| compound | space group | case | functional | result |
|---|---|---|---|---|
| Fe2NiB3 | Cmcm, orthorhombic | -4.5% biaxial strain in the (001) plane | PBE | mean density of states in a window of roughly ±0.4 eV centred on E_F 0.490 states/eV per atom; spin polarization ratio near the Fermi energy -4.24 %; maximum atom-resolved spin moment 0.343 μB; strain energy E_s 43.10 meV atom⁻¹; half-trace of the in-plane stress tensor (compression negative) -20.71 GPa |
| TiMo2SnSe8 | C2/m | - | PBE | mean density of states in a window of roughly ±0.4 eV centred on E_F 0.496 states/eV per atom |
| MoReS4 | P-3m1 | - | LDA | mean density of states in a window of roughly ±0.4 eV centred on E_F 0.433 states/eV per atom |
| LuLaRu6Si4 | P6/mmm, hexagonal | -3% biaxial strain in the (0001) plane, other dimensions held | PBEsol | mean density of states in a window of roughly ±0.4 eV centred on E_F 0.788 states/eV per atom; half-trace of the in-plane stress tensor (compression negative) -14.82 GPa |
| Ru2CoNiSi8 | Cm, monoclinic | +2% uniaxial strain along [010] | PBE | mean density of states in a window of roughly ±0.4 eV centred on E_F 0.318 states/eV per atom |
| TiMoN2 | Cc, monoclinic | -1.5% biaxial strain in the (100) plane | r2SCAN | mean density of states in a window of roughly ±0.4 eV centred on E_F 0.398 states/eV per atom; strain energy E_s 8.003 meV atom⁻¹; half-trace of the in-plane stress tensor (compression negative) -8.286 GPa |
| Nb3AsP2 | Cm, monoclinic | - | PBE | mean density of states in a window of roughly ±0.4 eV centred on E_F 0.289 states/eV per atom |
| Ni5AuZn6 | Pmmm | - | PBEsol | mean density of states in a window of roughly ±0.4 eV centred on E_F 0.347 states/eV per atom |
| Co9S8 | Fm-3m, cubic | +2% biaxial strain in the (001) plane | TPSS | mean density of states in a window of roughly ±0.4 eV centred on E_F 0.470 states/eV per atom |
| W2SeTe3 | P21/m | - | r2SCAN+D3(BJ) | mean density of states in a window of roughly ±0.4 eV centred on E_F 0.218 states/eV per atom |
| ordered TiSnS2.5Te1.5 | Pm, monoclinic | +2.4% biaxial strain in the (001) plane, other dimensions held | LDA | mean density of states in a window of roughly ±0.4 eV centred on E_F 0.394 states/eV per atom |
| ZnBi | Pbca | - | LDA | mean density of states in a window of roughly ±0.4 eV centred on E_F 0.120 states/eV per atom |
| Sn4C9Si3 | P3m1, trigonal | +2.4% biaxial strain in the (0001) plane | rVV10 | mean density of states in a window of roughly ±0.4 eV centred on E_F 0.157 states/eV per atom; strain energy E_s 14.76 meV atom⁻¹; half-trace of the in-plane stress tensor (compression negative) 6.972 GPa |
| Ni5Ge3 | C2/c, monoclinic | - | PBEsol | mean density of states in a window of roughly ±0.4 eV centred on E_F 0.526 states/eV per atom |
| TaMo3As4 | Cmc21, orthorhombic | +4.5% shear strain between [001] and [010] | SCAN | mean density of states in a window of roughly ±0.4 eV centred on E_F 0.540 states/eV per atom |
| Hf2WVO8 | Cmmm, orthorhombic | - | PBEsol | mean density of states in a window of roughly ±0.4 eV centred on E_F 0.496 states/eV per atom; spin polarization ratio near the Fermi energy 58.71 %; maximum atom-resolved spin moment 1.691 μB |